* unsupported 6-cation-layer (001) slab cleaved from ferroelectric o-Hf$_{0.5}$Zr$_{0.5}$O$_{2}$ (Pca21), polar along c, alternating Hf/Zr cation planes, 26 Å² surface cell with 1 HF added per face, faces named after the polarization direction as cut: r2SCAN+rVV10 (remark: not checked against measurements; the film left that phase as it relaxed, and what it became depends on the search) mean bond length of F bound to 1 cation (at the polarization's positive face) 1.97 Å, mean Bader charge of F bound to 1 cation (at the polarization's positive face) -0.74 e, mean bond length of oxygen with 2 cation neighbours on the positively polarised face 1.96 Å, mean Bader charge of 2-coordinate oxygen at the positively polarised face -1.20 e, mean bond length of oxygen with 4 cation neighbours on the positively polarised face 2.19 Å, mean Bader charge of 4-coordinate oxygen at the positively polarised face -1.37 e
* a free-standing (-111) film of 8 cation layers cut from monoclinic (P21/c) HfO2, with 4 × (O replaced by 2 F) on each face per 44 Å² cell: r2SCAN+rVV10 (remark: not checked against measurements) average bond length of surface F bonded to 1 cation 1.88 Å, Bader charge averaged over surface F atoms with 1 cation–F bond -0.64 e, average metal–fluorine bond distance for surface F bonded to 2 cations 2.14 Å, average Bader charge on surface F atoms bonded to 2 cations -0.72 e, average metal–fluorine bond distance for surface F bonded to 3 cations 2.22 Å, average Bader charge on surface F atoms bonded to 3 cations -0.78 e